Calculated properties

r²SCAN+rVV10 predicts that Pr2GeBrCl [P3m1] (remark: 4f levels left out) has a computed bandgap energy of 0.27 eV.